At the r2SCAN level, rhombohedral AlVO$_3$ (space group #148) shows an E$_f$ of -2.9 eV/atom.
At the r2SCAN level, orthorhombic Ti$_2$GeSi$_3$ (space group #20) shows an E$_f$ of -0.5 eV/atom.
According to r2SCAN+rVV10, La3YO6 (space group R-3) has an E$_f$ of -3.8 eV/atom.
According to r2SCAN, ThCu3 (space group Cmcm) has an E$_f$ of -0.2 eV/atom.
According to r2SCAN+rVV10, trigonal In$_2$BiTe (space group #164) has an E$_f$ of -0.2 eV/atom.
At the r2SCAN level, cubic Y$_7$MoNi$_8$Bi$_8$ (space group #216) shows an E$_f$ of -0.6 eV/atom.
According to rev-vdW-DF2, Ga2SiS (space group I-42d) has an E$_f$ of -0.3 eV/atom.
According to r2SCAN, cubic Ru$_2$FeSn (space group #225) has an E$_f$ of -0.1 eV/atom.
According to r2SCAN, tetragonal Ca$_{16}$Al$_{24}$Cr$_3$TeO$_{64}$ (space group #82) has an E$_f$ of -3.1 eV/atom.
According to r2SCAN, orthorhombic La$_8$MgIr$_{24}$Ga$_{15}$ (space group #35) (no spin) has an E$_f$ of -0.7 eV/atom.
At the r2SCAN level, trigonal Zr$_8$In$_4$CN$_3$ (space group #164) shows an E$_f$ of -1.1 eV/atom.
According to r2SCAN, triclinic Ag$_8$IrV$_7$F$_{48}$ (space group #2) has an E$_f$ of -2.4 eV/atom.
At the r2SCANh level, In2GeSe4 (space group C2/m) shows an E$_f$ of -0.5 eV/atom.
According to HSEsol, monoclinic Ag$_{40}$GeSi$_7$O$_{32}$ (space group #8) has an E$_f$ of -0.9 eV/atom.
According to r2SCAN, Cu3InTe4 (space group P-4m2) has an E$_f$ of -0.2 eV/atom.
At the r2SCAN level, cubic Co$_{20}$Ga$_3$B$_6$ (space group #225) shows an E$_f$ of -0.1 eV/atom.